We ran MS0 on Ti2Nb2Ru (space group R-3m) (remark: doubtful: the cell and its end members may not have kept one structure) and found that its Ti<sub>4</sub>Ru–Nb<sub>4</sub>Ru mixing energy (R-3m endmembers as reference) is 61.18 meV per atom.